Formula & Space group & System & Method & Remark & Result \\
\hline
Sr single atom + V_S(top) in free-standing 1T-SnS$_2$ monolayer & - & - & rev-vdW-DF2 on r²SCAN+rVV10 geometries & not checked against measurements; the highest hop lies on one face, not in the crossing & trans-sheet penetration energy barrier measured from the deepest adsorption or binding site 1.64 eV \\
N$_2$H$_4$ on β-Si$_3$N$_4$(0001) with surface coverages of 6.0 NH$_2$/nm² and 6.0 NH/nm² & - & undissociated, 0.67 molecules/nm² & rev-vdW-DF2//r²SCAN+rVV10 & not checked against measurements & adsorption energy, negative when adsorption is favourable -0.36 eV \\
NH$_3$ on clean 4H-SiC(11-20) & - & undissociated, 0.93 molecules/nm² & r²SCAN+rVV10 & - & E$_{def}$(surface) 0.24 eV; distortion energy of the adsorbate, E$_{dist}$,ads 0.06 eV; interaction energy between the deformed adsorbate and the deformed surface -2.67 eV; E$_c$^nl contribution to E$_{ads}$ -0.16 eV; ΔE$_{ZPE}$ on adsorption 0.13 eV; highest normal-mode wavenumber of the adsorbate in the harmonic approximation 3520 1/cm \\
diamond cubic Si & Fd-3m & interstitial F, charge -1, no free-carrier scattering & HSE06 (partly with r²SCAN force constants) + T-matrix and Boltzmann transport & the same calculation in r2SCAN missed its lab check on dopants that give free carriers & defect density required to reduce the lattice thermal conductivity by 10% at room temperature 1e+19 cm^-3; defect density required to reduce the lattice thermal conductivity by 50% at room temperature 2.8e+20 cm^-3 \\
Ru & P6$_3$/mmc, #194 & nitrogen hopping between interstitial positions, at the top of the highest barrier on the 3D diffusion pathway, 3 Ru neighboring N & r2SCAN meta-GGA & - & ħω of N (softer of two modes perpendicular to the path, fixed host) 92 meV; upper local-mode energy ħω_⊥ of nitrogen transverse to the path (frozen host) 96 meV \\
SiBr$_3$ adsorbate on Mo(111) & - & - & rev-vdW-DF2 & - & adsorbate net charge from Bader charge analysis -0.71 e; adsorption-induced work function shift Δφ for a surface area of 1.2 nm² per adsorbate 0.02 eV; upper end of the adsorbate's harmonic vibrational spectrum 370 1/cm \\
single gas-phase pair of neutral Si and P atoms & - & best candidate found for the electronic ground state & scalar-relativistic r²SCAN & - & highest occupied molecular orbital energy at a separation of 0.125 Å -4.38 eV; highest occupied molecular orbital energy at a separation of 0.15 Å -4.88 eV; highest occupied molecular orbital energy at a separation of 0.2 Å -5.64 eV; highest occupied molecular orbital energy at a separation of 0.25 Å -5.88 eV; highest occupied molecular orbital energy at a separation of 0.3 Å -5.07 eV; highest occupied molecular orbital energy at a separation of 0.35 Å -6.64 eV \\
one Sb atom on free-standing monolayer 1T-TiS2 with two S vacancies, one in each face and as close as they can be & - & - & rev-vdW-DF2 on r²SCAN+rVV10 geometries & not checked against measurements; the empty opening is metastable & permeation barrier across the sheet, referenced to the landing site 1.12 eV \\
W(110) with one W atom 4.4 Å below the surface replaced by Pt & - & - & rev-vdW-DF2 & this method missed its lab check on pure metals & substitution energy of Pt for W relative to bulk Pt and bulk W 0.85 eV \\
AsGaIn≡As• centre near the interface of Al$_2$O$_3$ on As-terminated In$_{0.5}$Ga$_{0.5}$As(001) & - & 0.9 Å into the In0.5Ga0.5As from interface 1, the upper As-terminated (001) face of In0.5Ga0.5As against Al2O3, Fermi level at the VBM of In0.5Ga0.5As, against H2 molecules & r2SCAN meta-GGA & one site in one model; the carrier is trapped on other atoms nearby; not checked against measurements & formation energy of the defect in charge state 0 relative to the same site passivated by hydrogen 0.52 eV \\
surface-bound Cl atom on the Si-terminated NiSi$_2$(111) slab & - & 2.0 Cl atoms per nm², energetically preferred site & rev-vdW-DF2 & - & height of the chlorine atom over the uppermost atoms of the pristine surface 2.12 angstrom; Cl–Si nearest-neighbour distance 2.09 angstrom; net Bader charge of Cl -0.71 e \\
clean monoclinic HfO$_2$(-111) surface & - & one impact of a neutral 25 eV Cl atom, incident along the normal, on a line that passes 0.80 Å from O 1.2 Å below the top and 1.59 Å from Hf 1.2 Å below the top, slab at 0 K & RPBE on r²SCAN geometries & not checked against measurements; one trajectory, not a mean & lasting energy change (of the relaxed slab holding the Cl and whatever left it, at rest, over the untouched slab and the free projectile) 0.22 eV \\
bilayer SnS$_2$ stacked AbC AcB with one layer rotated in plane by 180° & - & stacking read from the bottom up, capitals denote anions, electrostatically doped in a symmetric double-gate geometry, carrier temperature 300 K, ions clamped & rev-vdW-DF2 & not checked against measurements & layer-resolved carrier fraction (layer 1 from the bottom, n$_e$ = 0.3×10¹³ cm⁻²) 0.37; layer-resolved carrier fraction (layer 2 from the bottom, n$_e$ = 0.3×10¹³ cm⁻²) 0.63; layer-resolved carrier fraction (layer 1 from the bottom, n$_e$ = 1×10¹³ cm⁻²) 0.39; layer-resolved carrier fraction (layer 2 from the bottom, n$_e$ = 1×10¹³ cm⁻²) 0.61; layer-resolved carrier fraction (layer 1 from the bottom, n$_e$ = 3×10¹³ cm⁻²) 0.43; layer-resolved carrier fraction (layer 2 from the bottom, n$_e$ = 3×10¹³ cm⁻²) 0.57 \\
amorphous Ga-Zn-O with Ga:Zn = 1:2 & - & O atom (bonded to 1 Ga and 3 Zn; 3.92 Å from the defect) at an O vacancy holding two H (charge +2; as one H on metal and a hydroxyl; the missing O was bonded to 1 Ga and 3 Zn; nearest metals Ga at 1.9 Å, Zn at 1.9 Å, Zn at 2.1 Å, Zn at 2.8 Å and Zn at 3.3 Å) & r2SCAN meta-GGA & not checked against measurements; a learned potential made the glass; without the cell's charged background, about 0.2 eV higher per unit of positive charge; with the core hole its sign may differ & initial-state ΔBE(O 1s) vs. the O mean in the defect-free film 1.00 eV; initial-state O 1s core-level binding energy shift relative to the same atom in the defect-free structure -0.04 eV \\
InGaZnO$_4$ with an amorphous structure & - & Ga atom (bonded to 5 O; 3.64 Å from the defect) at interstitial H (charge -1; as H on metal; nearest metals In at 1.7 Å, Ga at 2.4 Å, In at 2.6 Å, In at 3.1 Å and In at 3.2 Å) & r2SCAN meta-GGA & not checked against measurements; a learned potential made the glass; usually not the lowest form at this charge; without the cell's charged background, about 0.2 eV higher per unit of positive charge; with the core hole its sign may differ & initial-state ΔBE(Ga 1s) vs. the Ga mean in the defect-free film 0.04 eV; initial-state Ga 1s core-level binding energy shift relative to the same atom in the defect-free structure -0.08 eV \\
electron-impact dissociative attachment of SiH$_2$F$_2$ gas forming SiH$_2$F and F⁻ & - & - & B2GP-PLYP-D3(BJ)//ωB97X-D3(BJ) & not checked against measurements & thermochemical threshold at 0 K 3.41 eV \\
4H-SiC:P (P63mc, [P] = 1.0×10²¹ cm⁻³, 2.08% of C sites) & - & neutral impurity under periodic boundary conditions, hexagonal-layer site surrounded by 4 Si, site-symmetry group 3m, cell held at the undoped r2SCAN lattice, without spin-orbit coupling & LAK on r²SCAN geometries & not checked against measurements; another form is close in energy, and other methods may prefer it & band velocity at the Fermi surface normalized to the undoped band's (corrected for the dopant array's band folding) 0.97; Fermi-surface spectral weight of the unfolded band 96 %; site-projected band weight on P (Fermi surface) 2.9 %; projected weight of the undoped band on the atom to be replaced, at the Fermi surface 0.4 % \\
amorphous Ta$_2$O$_5$ with 4.7 OH/nm² & - & reaction C4H9S* + H2O → BuSH + OH* at a full inhibitor layer of butanethiol (bound by BuSH + OH* → C4H9S* + H2O; 3.1 per nm²), 1.27 nm² periodic slab, gas held at 10 Pa & transition-state theory on r²SCAN+rVV10 & this method missed its lab check on layers' densities and losses; one patch of a glass that a learned potential made; the slab has a lower form & E$_a$(from adsorbed state, 250 °C) in the Arrhenius rate law 0.49 eV; log10 of the prefactor of the reaction from the adsorbed state in s⁻¹ at 250 °C 13.0; log10 k$_{fwd}$ (k$_{fwd}$ in s⁻¹, adsorbed reactant) at 250 °C 8.2; common logarithm of the rate coefficient for the reverse process (per second) at 250 °C 8.8; Arrhenius activation energy of the gaseous product's desorption step, 250 °C 0.71 eV; log₁₀ of the Arrhenius prefactor for desorption of the gaseous reaction product, in s⁻¹, at 250 °C 18.3 \\
splitting of chemisorbed CoI$_2$ into adsorbed CoI and an iodine adatom on Si-terminated CoSi$_2$(111) & - & - & rev-vdW-DF2 & - & Co-I bond length in the transition state (breaking bond) 4.09 angstrom; magnitude of the TS imaginary frequency with the slab atoms held fixed 23 1/cm; Q$_{ads}$^TS (Bader, net) -0.80 e; ZPE(TS) − ZPE(reactant state) 0.00 eV \\
aqueous-phase HOCl oxidation of the Si(SiH$_3$)F$_2$-SiH$_3$ cluster model of Si at its Si-Si bond & - & microsolvated by 3 additional H2O, c(etchant) = 1 mol/L, oxidation in multiple steps & PBE0-D3(BJ)/SMD//B3LYP-D4 & this method missed its lab check; the change with temperature is unreliable & log10 of the per-bond transition state theory rate in s⁻¹ at 80 °C in 1 M etchant 4.1 \\
α-Al$_2$O$_3$(0001) following HCl adsorption on the bare surface to θ = 10.2 nm⁻² & - & A = 1.37 nm² per surface cell & HSE06//r²SCAN+rVV10 & a rebuilt layer, which a real surface needn't reach & VBM of the upper half of the slab vs. vacuum -8.87 eV; lowest unoccupied eigenvalue of the upper half of the slab, aligned to the vacuum level -2.07 eV \\
single Rh adatom on the Cu(111) surface & - & - & r²SCAN+rVV10 & this method missed its lab check on barriers; functionals disagree on its spin & E$_d$ (hopping, easiest direction) 0.033 eV \\
methylated amorphous SiO2 (a model of SiOCH), with 2.8 Si-CH3 and 1.4 OH per nm², carrying the product of O-H* + Ru(dmbd)(CO)3 → O-Ru(CO)3(dmbd·H)* & - & reaction Ru(CO)3(dmbd·H)* + H2 → Ru(CO)2(dmbd·H)(H2)* + CO, 1.45 nm² cell & r²SCAN+rVV10 & one patch of a glass that a learned potential made; the saddle may be that of another motion; the slab may have a lower form & Ru–H separation at the saddle point for the bond that forms 2.80 angstrom; Ru–C separation at the saddle point for the bond that breaks 3.76 angstrom; lower limit on the imaginary-mode wavenumber at the TS 93 1/cm \\
TiO$_2$/ZrO$_2$ superlattice (rutile phase, (001) stacking) & - & 3 and 1 cation planes in turn, stress-free, space group Imma & DD-PBE0 on r²SCAN+rVV10 geometries & not checked against measurements & computed VBM–CBM gap 3.48 eV \\